- Nd3RuO7 (Amm2): r²SCAN electron mass parallel to the a-axis 1.1 m₀, electron effective mass along the b axis 5.1 m₀, electron effective mass along [001] 9.9 m₀
- Sr3Ta2O8 (R-3m): r2SCAN shifted to the HSE06 gap no(589 nm) 1.87, refractive index nc at 589 nm 1.90
- FrMoCl6 (C2/c): r2SCAN+U+rVV10 electron effective mass along the b axis 3.3 m₀, effective mass of electrons at an angle of 7° to the crystallographic a axis 4.6 m₀, me* (7° from c*) 8.7 m₀
- SrLaAgTe3 (Cmcm): r2SCAN+rVV10 E_f -1.49 eV/atom
- La6Ir3Ge (P2_1/m): r²SCAN resistivity–mean free path product along the worst axis 57.8 ×10⁻¹⁶ Ω m²
- KCoMnCl5 (C2/c): r2SCAN+U+rVV10 K 3p PDOS per atom integrated over occupied states 6.0, centroid of the occupied K 3p PDOS (E_VBM = 0) -11.88 eV, Co 3d PDOS per atom integrated over occupied states 7.2, centroid of the occupied Co 3d PDOS (E_VBM = 0) -3.22 eV, Mn 3d PDOS per atom integrated over occupied states 5.2, centroid of the occupied Mn 3d PDOS (E_VBM = 0) -2.71 eV
- IrSi2 (Fm-3m): r²SCAN iridium 5d density of states at the Fermi energy per eV per iridium atom 0.28, silicon 3p density of states at the Fermi energy per eV per silicon atom 0.23
- SrMg3Pt2 (C2/m): r²SCAN resistivity–mean free path product along the worst axis 35.3 ×10⁻¹⁶ Ω m²
- Y4Ti2Nb2O15 (Imm2): r²SCAN electron DOS effective mass 3.7 m₀, CB effective density of states at 300 K 1.8e+20 cm⁻³, ΔE to next CB 0.05 eV, hole effective mass mp* 2.7 m₀, effective hole mass for density of states calculations 3.8 m₀, valence band effective density of states Nv at 300 K 1.8e+20 cm⁻³
- La2CF (R-3m): r²SCAN position of the reflectivity dip 660 nm, reflectivity at the dip 20 %
- Ag3SbO4 (P4122): r²SCAN O 2p PDOS per atom integrated over occupied states 5.1, centroid of the occupied O 2p PDOS (E_VBM = 0) -3.64 eV
- Gd2GeO5 (C2/c): r²SCAN logarithmic volume derivative of the magnetic moment 0.01, bulk modulus B 72.5 GPa